Calculated properties

r²SCAN+rVV10//rev-vdW-DF2 predicts that the decomposition of surface-bound NH3 to surface-bound NH2 and H on Mo(110) with 2.7 coadsorbed N(CH3)2 per nm² (slab area 1.12 × 10⁻¹⁴ cm² per cell) (remark: the same calculation in rev-vdW-DF2 missed its lab check on clean surfaces' barriers; any barrier to entering the layer is left out) has an energy of the activated complex relative to the reactant in the gas phase of -0.37 eV.
RPBE//rev-vdW-DF2 predicts that the reaction Ru(C2H5)Cp(CO)2* → RuCp(CO)2* + C2H5* on Ru(0001) precovered with 7.5 NH per nm² (slab area 1.59 × 10⁻¹⁴ cm² per cell) has an energy of the activated complex relative to the reactant in the gas phase of 2.20 eV and a difference in gas-referenced transition-state energy between the covered and clean surfaces (covered − clean) of 1.89 eV.